Calculated properties

monoclinic Cd2HgSe3 in Cm, #8, Se_i (q = 0) defect, 30-atom simulation cell by HSE → theoretical widest gap in the density of states around EF 0.913 eV, theoretical HOMO-LUMO energy gap ΔEHL 0.913 eV
rhombohedral Sc4Pt2CuZn(11-20) slab in R-3m, #166, 11.5 Å thick film by GGA-PBEsol → density of states within about 0.2 eV of the Fermi energy 0.738 states/eV per atom
rhombohedral SrNiAl2 in R3m, #160, Ag_Ni defect, 7.69% Ag doping by r²SCAN+SOC → density of states within about 0.4 eV of the Fermi energy 0.537 states/eV per atom
triclinic InSb2Se(010) slab in P-1, #2, 20.9 Å thick film by MS-PBEl → electron affinity 3.9 eV
Ba2AgGa4Ge3 in P-4m2, neutral Ga interstitial, 30-atom cell by HSE → density of states within about 0.4 eV of the Fermi energy 0.269 states/eV per atom
rhombohedral Pt6Ga8Ge(10-11) slab in R-3, #148, 11.8 Å thick film by r²SCAN+SOC → density of states within about 0.2 eV of the Fermi energy 0.317 states/eV per atom
tetragonal Rb2PdF5 in P4/mmm, #123, F_i (q = 0) defect, 32-atom simulation cell by r²SCAN → largest displacement of a host atom 0.316 Å
orthorhombic Ni8Sn2Sb(001) slab in Immm, #71, 16.4 Å thick film by r²SCAN → average nearest-neighbor distance 2.512 Å, height difference between the highest and lowest nuclei in the film 14.64 Å, minimum interatomic distance 2.478 Å
WO2 in Fm-3m, (110) surface, 13.8 Å film by GGA-PBEsol → surface energy per unit area 0.9 J/m²
SnPt3SSe7 in P3m1, neutral Pt vacancy (site 3 of 3), 48-atom cell, from the pure elements by MACE-MPA-0 (machine-learned potential) (remark: doubtful: it includes the strain energy of another functional's geometry) → E_f 2.4 eV
trigonal NbCoTe2 in P3m1, #156, ultrathin sheet, 3L by LDA (remark: doubtful) → electron work function 5.0 eV
Y2Pt4Al3Ge in P-4m2, neutral Ge interstitial, 30-atom cell, from the pure elements by r²SCAN+SOC (remark: doubtful: it includes the strain energy of another functional's geometry) → E_f 2.6 eV